We ran r2SCAN0+SOC on an aluminum dopant on an indium site (site 1 of 5) in In5GaAs4Sb2 in Pmm2 (1-in-10 replacement) and found that its calculated widest gap near the Fermi level is 0.977 eV and its calculated gap between filled and empty levels is 0.977 eV.
We ran DSH on H3SBr in R3m and found that its calculated widest gap near the Fermi level is 6.788 eV and its calculated gap between filled and empty levels is 6.788 eV.
When ZrSnS3Se in C2/m is calculated with HSE06, the calculated widest gap near the Fermi level is 0.753 eV and the calculated gap between filled and empty levels is 0.753 eV.
When CsLaCdTe3 in Cmcm is calculated with B1WC, the calculated widest gap near the Fermi level is 2.573 eV and the calculated gap between filled and empty levels is 2.573 eV.
We ran HSE06 on Ga substituting for Ge (site 3 of 4) in Ge7Si3 in I-4m2 (1 in 21) (remark: doubtful: the k-mesh, or the interpolation on it, may be too coarse) and found that its calculated widest gap near the Fermi level is 0.689 eV.
When the neutral fluorine vacancy in isokite (CaMgPO4F) (cell size N_atoms = 32) is calculated with mBJ (remark: doubtful), the calculated widest gap near the Fermi level is 5.242 eV.
When a rhodium dopant on a tungsten site in strontium tungsten oxide in C2/c (1-in-4 replacement) is calculated with r2SCAN+rVV10, the calculated widest gap near the Fermi level is 1.409 eV and the calculated gap between filled and empty levels is 0.337 eV.
We ran LDA+SOC on PH4Br in P4/nmm and found that its calculated widest gap near the Fermi level is 3.818 eV and its calculated gap between filled and empty levels is 3.818 eV.